DFT results

Ba2PdGeSi2 in Fmmm, No. 69 | r2SCAN+rVV10 | net magnetization: 0.00 Bohr magnetons per atom
TaOI2 in C2/m, No. 12, (100) face | r2SCAN+rVV10 | VBM depth below vacuum: 5.26 eV
Lu6PdGe2Si8 in Pmm2 | DFT (r2SCAN) | volume: 18.6 Å³ per atom
Ni3Al2Si3 in P4/nmm, (203) surface, no spin | DFT (r2SCAN) | surface energy σ: 1.57 J m-2
Ni9Be2Ge4 in I-42m, No. 121 | DFT (r2SCAN) | volume: 11.1 Å³ per atom
Ti2RuAl in Pmma, No. 51, (112) face | DFT-PBEsol | workfunction: 4.49 eV
Na2W2O7 in Pmma | DFT (r2SCAN) (remark: the magnetic order is undecided) | largest local moment: 0.76 Bohr magnetons | magnetization: 0.07 T | abs((N_↑ − N_↓)/(N_↑ + N_↓)) at EF: 26 %
KBiO3 in C2/m, No. 12, spin-unpolarized | r2SCAN+rVV10 | formation energy from the elements: -1.28 eV atom⁻¹
Lu2Sn2O7 in Fd-3m, No. 227 | hybrid DFT (HSE06) | calculated electronic band gap: 4.42 eV
LaHfTi2Ta3N10 in Amm2, No. 38 | DFT (r2SCAN) | calculated direct band gap: 1.65 eV
Sc3TiAs4 in R-3m, No. 166, (01-18) face | DFT (r2SCAN) | meta-GGA (r2SCAN) adsorption energy for *H: 0.41 eV
SrCaAl4Te8 in P422, No. 89 | hybrid DFT (HSE06) | calculated direct band gap: 2.07 eV
Tc3CO in P-3m1, No. 164 | DFT (r2SCAN) | formation energy from the elements: -0.53 eV atom⁻¹
Hf2ZrSi2 in P4/mbm, No. 127, (221) face | DFT (r2SCAN) | surface energy σ: 2.16 J m-2
TiSi7C8 in F-43m, No. 216 | r2SCAN+rVV10 | calculated electronic band gap: 2.19 eV
CoHf4(AsO4)6 in R-3, element: Co | PBEsol+U+V (U and V by linear response) | energy gap at the PBEsol+U+V level: 4.01 eV
TiSnO3 in P42/n, No. 86 | r2SCAN+U | net magnetization: 0.00 Bohr magnetons per atom
TlCu3O2 in R-3m, No. 166, (0001) face | r2SCAN+U+rVV10 | VBM depth below vacuum: 4.66 eV
CsHf8N10 in P21/m, No. 11 | r2SCAN+rVV10 | elastic shear modulus: 44 GPa | E-modulus: 117 GPa
Be3ZnPo4 in P-43m | DFT (r2SCAN) | crystal density: 7.18 g/cm³ | formation energy with respect to competing phases: 15 meV per atom | cohesive energy of the solid: 2.86 eV atom⁻¹
Zn2AuScO4 in P-3m1, No. 164 | DFT (r2SCAN) | volume: 12.8 Å³ per atom
YBi2Mn3O11 in Pn-3 | DFT (r2SCAN) | volume: 10.9 Å³ per atom
Sr2Ta2O7 in Cmcm, No. 63 | r2SCAN+rVV10 | B0: 141 GPa
Nb2Mo3Ni7P11S2 in P3m1, No. 156 | DFT (r2SCAN) | net magnetization: 0.00 Bohr magnetons per atom